Calculated properties

Calculations on δ1-molybdenum mononitride with r2SCAN+SOC yield a density of states within about 0.2 eV of the Fermi energy of 0.538 states/eV per atom. Calculations on Nb2RhCu3Al2 (P3m1) (on the lattice of Hf2RhCu3Al2) with r2SCAN yield a density of states within about 0.2 eV of the Fermi energy of 0.461 states/eV per atom. With r2SCAN, we obtain for La<sub>3</sub>Pd<sub>2</sub>Ge<sub>4</sub> (C2/m, No. 12) a density of states within about 0.2 eV of the Fermi energy of 0.505 states/eV per atom. With HSE06, we obtain for Au<sub>5</sub>Sn<sub>4</sub>Bi (P3m1, No. 156) a density of states within about 0.2 eV of the Fermi energy of 0.307 states/eV per atom. With PBEsol, we obtain for Am<sub>2</sub>O<sub>2</sub>BrCl (P4mm, No. 99) (+1% biaxial strain in the (100) plane) (remark: doubtful) a density of states within about 0.2 eV of the Fermi energy of 1.659 states/eV per atom and a spin polarization near the Fermi level of 100 %. With LDA, we obtain for La<sub>2</sub>PdNiSb<sub>2</sub> (P-6m2, No. 187) a density of states within about 0.2 eV of the Fermi energy of 0.571 states/eV per atom. With TM, we obtain for RuBi<sub>2</sub> (C2/m, No. 12) a density of states within about 0.2 eV of the Fermi energy of 0.677 states/eV per atom. Calculations on Pt<sub>5</sub>InGe (P4/mmm, No. 123) (+1.5% biaxial strain in the (001) plane, other dimensions held) with r2SCAN+SOC yield a density of states within about 0.2 eV of the Fermi energy of 0.493 states/eV per atom.